Simulation summary

HfO2 in non-crystalline form, one N2 molecule, passing through a ring of 4 Hf and 4 O at one periodic cell's bottleneck, centred 1.88 Å from the nearest atom of the undisturbed structure, closest contact 2.24 Å between N of the gas and O of the glass / rev-vdW-DF2 on r2SCAN+rVV10 geometries (remark: not checked against measurements; a learned potential made the glass; bonds of the glass change; for the intact gas, which may also react with the glass; a lower path may be missing) / percolation barrier for permeation through the glass, measured from the free gas: 4.13 eV / Ea for diffusion (highest transition state on the easiest route through the glass vs. the most stable site): 2.66 eV
porous methylated silica glass (SiCOH) containing two CH3 groups per three Si (modeled by Si27C18O45H54), one NH3 molecule, one amorphous cell, at the diffusion path's bottleneck, nearest atom 2.65 Å from its center in the gas-free matrix, minimum penetrant–matrix distance N–H 2.60 Å / PBE0-D3(BJ) on r2SCAN+rVV10 geometries (remark: not checked against measurements; the glass is a bond-switching model) / percolation barrier for permeation through the glass, measured from the free gas: -0.23 eV / Ea for diffusion (highest transition state on the easiest route through the glass vs. the most stable site): 0.13 eV
amorphous SiOCN with 11% H (modelled as Si40O40N18C10H14), one He atom / PBE0-D3(BJ) on r2SCAN+rVV10 geometries (remark: not checked against measurements; the glass is a bond-switching model) / median permeation activation energy EP (5 cells, maximum along the most favorable pathway through the glass, measured from the free gas): 0.17 eV / energy barrier for diffusion along the easiest path through the glass (highest point minus lowest-energy site, median of 5 supercells): 0.23 eV
hydrogenated amorphous SiCN with 39 atomic percent hydrogen (simulated as Si36N22C28H54), one NH3 molecule, one simulation cell's bottleneck, Si12C5N7 ring, centered 1.38 Å from the closest atom of the pristine glass, closest contact H···H = 1.83 Å / r2SCAN on r2SCAN+rVV10 geometries (remark: not checked against measurements; the glass is a bond-switching model; a lower path may be missing) / percolation barrier for permeation through the glass, measured from the free gas: 1.40 eV / Ea for diffusion (highest transition state on the easiest route through the glass vs. the most stable site): 1.76 eV
hydrogenated amorphous silicon carbonitride (SiCN:H) with 21% H (modelled as Si46N32C26H28), one Ar atom, at one cell's bottleneck, in a ring of 6 Si, 3 C and 3 N atoms, centred 1.29 Å from the nearest atom of the undisturbed glass, closest contact Ar to H 1.98 Å / rev-vdW-DF2 on r2SCAN+rVV10 geometries (remark: not checked against measurements; the glass is a bond-switching model) / percolation barrier for permeation through the glass, measured from the free gas: 4.77 eV / Ea for diffusion (highest transition state on the easiest route through the glass vs. the most stable site): 5.07 eV
low-density amorphous SiO2 network, one N2 molecule, passing through a ring of 9 Si and 9 O at one periodic cell's bottleneck, centred 2.59 Å from the nearest atom of the undisturbed structure, closest contact 2.79 Å between N of the gas and O of the glass / rev-vdW-DF2 on r2SCAN+rVV10 geometries (remark: not checked against measurements; the glass is a bond-switching model; one of the path's saddles is unconfirmed, so the barrier may be too low) / percolation barrier for permeation through the glass, measured from the free gas: 0.02 eV / Ea for diffusion (highest transition state on the easiest route through the glass vs. the most stable site): 0.25 eV
bridged organosilica glass (SiCOH) with 25% CH2 and 75% O bridges (simulated as Si32C16O48H32), one H2 molecule, one simulation cell's bottleneck, Si9C1O8 ring, centered 2.17 Å from the closest atom of the pristine glass, closest contact H···H = 2.06 Å / r2SCAN+rVV10 (remark: not checked against measurements; the glass is a bond-switching model) / percolation barrier for permeation through the glass, measured from the free gas: 0.32 eV / Ea for diffusion (highest transition state on the easiest route through the glass vs. the most stable site): 0.45 eV / ZPE correction to the permeation barrier: 0.12 eV
amorphous carbon-doped silicon oxide (SiCOH) with a methyl/Si molar ratio of unity (represented by Si22C22O33H66), one CO molecule, one amorphous cell, at the diffusion path's bottleneck, nearest atom 1.36 Å from its center in the gas-free matrix, minimum penetrant–matrix distance C–H 2.55 Å / PBE0-D3(BJ) on r2SCAN+rVV10 geometries (remark: not checked against measurements; the glass is a bond-switching model; a lower path may be missing; the top is approximate, as no saddle converged) / percolation barrier for permeation through the glass, measured from the free gas: 0.13 eV / Ea for diffusion (highest transition state on the easiest route through the glass vs. the most stable site): 0.36 eV
a-C:H with 36 at.% H (modeled as C96H54), one CO molecule, one amorphous cell, at the diffusion path's bottleneck, nearest atom 1.75 Å from its center in the gas-free matrix, minimum penetrant–matrix distance O–H 1.78 Å / r2SCAN on r2SCAN+rVV10 geometries (remark: not checked against measurements; the glass is a bond-switching model; for the intact gas, which may also react with the glass) / percolation barrier for permeation through the glass, measured from the free gas: 2.18 eV / Ea for diffusion (highest transition state on the easiest route through the glass vs. the most stable site): 2.25 eV
SiBCN glass (H atomic fraction 8%, model stoichiometry Si28B24N54C8H10), one He atom, at the bottleneck in one glass model, encircled by 4 Si, 5 B and 9 N atoms, centred 1.82 Å from the closest atom of the undistorted host, tightest contact 1.91 Å from guest He to host H / r2SCAN+rVV10 (remark: not checked against measurements; the glass is a bond-switching model) / percolation barrier for permeation through the glass, measured from the free gas: 0.10 eV / Ea for diffusion (highest transition state on the easiest route through the glass vs. the most stable site): 0.15 eV / ZPE correction to the permeation barrier: 0.03 eV
borophosphosilicate glass with three B and two P to 14 Si (modelled as Si28B6P4O75), one HCl molecule, at one cell's bottleneck, in a ring of 5 Si, 1 B, 1 P and 7 O atoms, centred 2.22 Å from the nearest atom of the undisturbed glass, closest contact H to O 2.19 Å / r2SCAN+rVV10 (remark: not checked against measurements; the glass is a bond-switching model; for the intact gas, which may also react with the glass) / percolation barrier for permeation through the glass, measured from the free gas: 0.93 eV / Ea for diffusion (highest transition state on the easiest route through the glass vs. the most stable site): 1.47 eV / ZPE correction to the permeation barrier: 0.07 eV
Si32P4O74 model of phosphosilicate glass with one phosphorus atom per eight silicon atoms, one triplet O2 molecule, bottleneck of one simulation box, ring composition Si9P1O10, nearest atom of the unperturbed glass 2.18 Å from the center, minimum guest–host separation r(O···O) = 2.55 Å / rev-vdW-DF2 on r2SCAN+rVV10 geometries (remark: not checked against measurements; the glass is a bond-switching model; the search can miss sites where the gas takes an electron or reacts) / percolation barrier for permeation through the glass, measured from the free gas: 0.68 eV / Ea for diffusion (highest transition state on the easiest route through the glass vs. the most stable site): 0.92 eV
HfSiO4 in non-crystalline form, one Ar atom, single-cell bottleneck in a ring containing 3 hafnium, 4 silicon and 7 oxygen atoms, center-to-nearest-atom distance 1.53 Å in the pristine glass, closest approach 2.58 Å between Ar and O / PBE0-D3(BJ) on r2SCAN+rVV10 geometries (remark: not checked against measurements; a learned potential made the glass) / percolation barrier for permeation through the glass, measured from the free gas: 2.33 eV / Ea for diffusion (highest transition state on the easiest route through the glass vs. the most stable site): 2.52 eV
low-k organosilicate glass (SiCOH) with a 1:3 CH3:Si ratio (Si30C10O55H30 supercell), one CO molecule, one amorphous cell, at the diffusion path's bottleneck, nearest atom 0.71 Å from its center in the gas-free matrix, minimum penetrant–matrix distance C–H 2.41 Å / rev-vdW-DF2 on r2SCAN+rVV10 geometries (remark: not checked against measurements; the glass is a bond-switching model; the gas only turns or shifts at the saddle; a lower path may be missing) / percolation barrier for permeation through the glass, measured from the free gas: 0.66 eV / Ea for diffusion (highest transition state on the easiest route through the glass vs. the most stable site): 0.91 eV
Si4O5N2 in non-crystalline form, one CH4 molecule, single-cell bottleneck in a ring containing 6 silicon, 1 nitrogen and 5 oxygen atoms, center-to-nearest-atom distance 2.07 Å in the pristine glass, closest approach 1.82 Å between H and O / r2SCAN on r2SCAN+rVV10 geometries (remark: not checked against measurements; a learned potential made the glass) / percolation barrier for permeation through the glass, measured from the free gas: 3.65 eV / Ea for diffusion (highest transition state on the easiest route through the glass vs. the most stable site): 3.33 eV
amorphous Si42C10O64 cell representing H-free SiOC with 9 at.% C, one H2O molecule, one amorphous cell, at the diffusion path's bottleneck, nearest atom 2.4 Å from its center in the gas-free matrix, minimum penetrant–matrix distance H–O 1.98 Å / r2SCAN+rVV10 (remark: not checked against measurements; the glass is a bond-switching model; for the intact gas, which may also react with the glass; the gas only turns or shifts at the saddle; the top is approximate, as no saddle converged) / percolation barrier for permeation through the glass, measured from the free gas: -0.12 eV / Ea for diffusion (highest transition state on the easiest route through the glass vs. the most stable site): 0.70 eV / ZPE correction to the permeation barrier: 0.08 eV